Formula, Symmetry, System, Functional, Remark, Result
PbSnS2, R-3m, +1.5% biaxial strain in the (0001) plane, r²SCAN, -, lowest zone-centre optic mode frequency (negative when imaginary) -72.95 cm-1
Zr2GaSb3, P-4m2, -, HISS, -, computed VBM–CBM gap 0.00 eV
ordered InP0.6As0.4, #44, -, LDA, -, volume per atom 26.0 Å³/atom
NbBaP2O8, #12, +1.5% strain applied along the [100] axis, OFR2, "doubtful: a missing or small moment may come from starting with too little spin, or none", electronic density of states near the Fermi level (within about 0.4 eV) 0.494 states/eV per atom
SiSe2, #164, -, vdW-DF-C09, -, highest phonon frequency at q = 0 for the cell used in the calculation 466.3 cm-1
Zn4BeSeTe4, #160, -, PBEsol, without LO-TO splitting, highest Γ-point phonon frequency 472 cm-1
Cu2AgKBr4, #23, -, PBEsol, -, lowest zone-centre optic mode frequency (negative when imaginary) 28.63 cm-1; mean electronic dielectric constant ε_∞ 4.253; isotropically averaged refractive index n(λ → ∞) 2.062
ordered MgS0.6Se0.2Te0.2, #44, sheared by +6.75% between the [100] and [010] axes, LDA, -, strain-induced change in total energy 4.004 meV per atom; shearing stress (τ) 0.766 GPa
GaIrTiMg, #216, +1% strain applied along the [111] axis, DD-r²SCANH, -, computed direct band gap 1.582 eV
ordered In0.25Ga0.75Te0.5Se0.5, #160, -, PET-OMat-S+D3(BJ) (machine-learned potential), -, ΔE_f -0.37 eV per atom
ordered Sn0.1Ge0.3Si0.6, #44, ε_biax = -1.5% in the (100) plane, r²SCAN+rVV10, -, volume per atom 21.5 Å³/atom
Si4CGe3, #38, -, r²SCAN, -, a-axis lattice constant 3.745 angstrom; lattice parameter b 7.441 angstrom; lattice parameter c 10.59 angstrom; volumetric mass density 3.851 g cm⁻³; average nearest-neighbour interatomic distance 2.164 angstrom; distance from silicon to the closest atom in its first coordination shell 1.973 angstrom
LuInF4, C2/c, -, HSE06, -, ΔE_f -3.37 eV per atom
NaN3, #140, -, MGGAC, -, harmonic mean of the directional hole effective masses 1.506 m0
CdNbBr4, #12, using the NbCdI4 cell parameters, r²SCAN+D3(BJ), -, electronic density of states near the Fermi level (within about 0.2 eV) 0.742 states/eV per atom
Ag2CuMg, Pmm2, -, r²SCAN, -, electronic density of states near the Fermi level (within about 0.2 eV) 0.271 states/eV per atom; Fermi velocity averaged over the Fermi surface 10.93 10⁵ m/s; VRH shear modulus G 22.95 GPa; modulus of elasticity (Hill average) 63.48 GPa; unscreened plasma energy averaged over polarisation directions 8.040 eV; direction-averaged resistivity scaling figure of merit (ρ_0λ) 9.218 10⁻¹⁶ Ω m²